Computed values

Compound; Symmetry; Case; Method; Remark; Result; expt.
xenotime YPO4; I41/amd; -; DFT-r2SCAN; -; energy of formation -3.4 eV per atom; -
RbNaPH; P3m1, #156; -; MACE-MPA-0 (machine-learned potential); -; volume 25 Å³ per atom; -
CdMnSn; P4/nmm, #129; -; rVV10; not the ground state; energy of formation 0.2 eV per atom; -
Zn2Sn2As3Sb; C2, #5; -; DFT-r2SCAN; -; energy of formation -0.2 eV per atom; -
SnGeSi; C2/m, #12; -; BEEF-vdW; -; density of states within about 0.2 eV of the Fermi level 0.028 states/eV per atom; -
Rb2VMnF6; Fm-3m; -; DFT-HSE06; -; volume 15 Å³ per atom; -
sphalerite ZnTe; -; -; PBEsol+U; -; theoretical band gap 1.3 eV; band gap = 2.26 eV (bulk)
Ge2Si5C; Pmm2, #25; -; DFT-PBEsol; -; energy of formation 0.2 eV per atom; -
MgZnCdSnSe4; I-4, #82; -; evGW0@r²SCAN; -; theoretical band gap 2.0 eV; -
chalcopyrite MgGeAs2; -; -; DFT-r2SCAN; -; theoretical band gap 1.2 eV; -
CsKSe; P42/mmc, #131; on the lattice of CsKS; SG4; -; theoretical band gap 1.8 eV; -
WMoRu2; Cmmm, #65; on the lattice of WMoPt2; HSE12; -; "density of states within about 0.2 eV of the Fermi level 0.860 states/eV per atom; mean Fermi velocity 5.331 10⁵ m/s"; -